Simulation summary

Mg5ZnO6 (C2/m, No. 12), neutral vacant oxygen site (next to 6 Mg), 36-atom supercell by r2SCAN0 -> theoretical largest eigenvalue gap in the neighborhood of the Fermi level 3.777 eV, theoretical HOMO-LUMO gap 3.777 eV